Simulation summary

La2SnS5 (Pbam)
functional: HSE06 with spin–orbit coupling
300 K thermoelectric power (TEP) without doping: -461 uV/K
600 K thermoelectric power (TEP) without doping: -232 uV/K
900 K thermoelectric power (TEP) without doping: -174 uV/K